{"compound": "LaYRu₂Co₂B₄", "space_group": "C222, #21", "system": "+1.5% uniaxial strain along [100], other dimensions held", "method": "r2SCAN meta-GGA", "lowest zone-centre optic mode frequency (negative when imaginary) [1/cm]": 106.5}
{"compound": "WCu4", "space_group": "I4/mmm", "method": "PET-MAD-S 1.6 (machine-learned potential)", "lowest zone-centre optic mode frequency (negative when imaginary) [1/cm]": 103.0}
{"compound": "WMo₂S₅Se", "space_group": "P3m1, #156", "method": "GFN1-xTB (tight binding)", "remark": "doubtful: it relaxed to a cell whose proportions differ from the given one's by over 8%", "lowest zone-centre optic mode frequency (negative when imaginary) [1/cm]": 19.63}
{"compound": "HfSSe", "space_group": "P3m1, #156", "system": "-2.4% biaxial strain in the (0001) plane", "method": "rVV10", "lowest zone-centre optic mode frequency (negative when imaginary) [1/cm]": 18.88}
{"compound": "SrAuCuGe₂", "space_group": "I4̄m2, #119", "system": "+2.25% biaxial strain in the (001) plane, other dimensions held", "method": "HSE06 hybrid DFT", "lowest zone-centre optic mode frequency (negative when imaginary) [1/cm]": 33.22}
{"compound": "AgAl", "space_group": "P2₁3, #198", "method": "SevenNet-l3i5 (machine-learned potential)", "lowest zone-centre optic mode frequency (negative when imaginary) [1/cm]": 62.83}
{"compound": "beta-MgAgSb", "space_group": "P4/nmm, #129", "system": "+2.25% biaxial strain in the (100) plane", "method": "HSE06 hybrid DFT", "lowest zone-centre optic mode frequency (negative when imaginary) [1/cm]": 38.38}
{"compound": "In2Ga3As5", "space_group": "I-4m2", "system": "on the lattice of In2Ga3Sb5", "method": "r2SCAN meta-GGA", "lowest zone-centre optic mode frequency (negative when imaginary) [1/cm]": 46.09}
{"compound": "CsNaMgSe₂", "space_group": "I4̄m2, #119", "method": "PET-OMAD-S (machine-learned potential)", "lowest zone-centre optic mode frequency (negative when imaginary) [1/cm]": 41.85}
{"compound": "Sc4BiSb3Te4", "space_group": "I4mm", "system": "on the lattice of Sc4BiSb3Se4", "method": "DFT (PBEsol)", "lowest zone-centre optic mode frequency (negative when imaginary) [1/cm]": 52.98}
{"compound": "GaAl₂P₃", "space_group": "C222, #21", "method": "r2SCAN meta-GGA", "lowest zone-centre optic mode frequency (negative when imaginary) [1/cm]": 111.5, "direction-averaged lattice contribution to the thermal conductivity at room temperature [W/(m K)]": 39.22, "isotropic average of the lattice thermal conductivity tensor at room temperature in the absence of isotopic disorder [W/(m K)]": 40.09}
{"compound": "Sb3S2", "space_group": "R-3m", "method": "DFT (PBEsol)", "lowest zone-centre optic mode frequency (negative when imaginary) [1/cm]": 40.30}
{"compound": "Cd3N2", "space_group": "C2/m", "system": "on the lattice of Ca3N2", "method": "r2SCAN meta-GGA", "lowest zone-centre optic mode frequency (negative when imaginary) [1/cm]": -103.7}
{"compound": "HfSn₂S₃Se₃", "space_group": "P3m1, #156", "method": "optB88-vdW", "lowest zone-centre optic mode frequency (negative when imaginary) [1/cm]": 21.64}
{"compound": "A15 Ti₃Ir", "method": "DFT (PBEsol)", "lowest zone-centre optic mode frequency (negative when imaginary) [1/cm]": 111.3}
{"compound": "Mg₂CdZnTe₄", "space_group": "P4̄m2, #115", "method": "DFT (PBEsol)", "lowest zone-centre optic mode frequency (negative when imaginary) [1/cm]": 34.75, "mean electronic dielectric constant ε∞": 7.155, "mean long-wavelength refractive index": 2.675}
{"compound": "TlTaF₆", "space_group": "R3̄m, #166", "method": "PET-MAD-S 1.6 (machine-learned potential)", "lowest zone-centre optic mode frequency (negative when imaginary) [1/cm]": -61.69}
{"compound": "Ta5Rh", "space_group": "C2/m", "method": "DFT (PBEsol)", "lowest zone-centre optic mode frequency (negative when imaginary) [1/cm]": 113.8}
{"compound": "YHfNbO6", "space_group": "P-31c", "system": "on the lattice of LaHfNbO6", "method": "r2SCAN meta-GGA", "lowest zone-centre optic mode frequency (negative when imaginary) [1/cm]": 26.46, "mean electronic dielectric constant ε∞": 4.280, "mean long-wavelength refractive index": 2.069, "signed birefringence (nε − nω)": -0.213}
{"compound": "Ga3SnCN3", "space_group": "Pm", "method": "DFT (PBEsol)", "lowest zone-centre optic mode frequency (negative when imaginary) [1/cm]": 108.1}
{"compound": "InGaB₂N₄", "space_group": "I4̄2m, #121", "method": "PET-OMAD-S (machine-learned potential)", "lowest zone-centre optic mode frequency (negative when imaginary) [1/cm]": 206.3, "direction-averaged lattice contribution to the thermal conductivity at room temperature [W/(m K)]": 33.48, "κL perpendicular to c at room temperature [W/(m K)]": 34.04, "phonon thermal conductivity along the c-axis at room temperature [W/(m K)]": 32.38, "isotropic average of the lattice thermal conductivity tensor at room temperature in the absence of isotopic disorder [W/(m K)]": 34.12}
{"compound": "wurtzite BeO", "space_group": "P63mc", "system": "+2.25% shear strain between [1-100] and [11-20]", "experiment": "unstrained BeO (P63mc): electronic permittivity 2.93 (infrared Lorentz oscillator parameter), refractive index 1.724 (at 589 nm)", "method": "r²SCAN+D3(BJ)-ATM", "lowest zone-centre optic mode frequency (negative when imaginary) [1/cm]": 337.3, "mean electronic dielectric constant ε∞": 2.947, "mean long-wavelength refractive index": 1.717}
{"compound": "BeZn3S4", "space_group": "R3m", "system": "+2.4% uniaxial strain along [1-100], other dimensions held", "method": "DFT (PBEsol)", "lowest zone-centre optic mode frequency (negative when imaginary) [1/cm]": 59.66, "mean electronic dielectric constant ε∞": 5.887, "mean long-wavelength refractive index": 2.426}
{"compound": "SiO₂", "space_group": "C2, #5", "method": "DFT (PBEsol)", "lowest zone-centre optic mode frequency (negative when imaginary) [1/cm]": 34.79}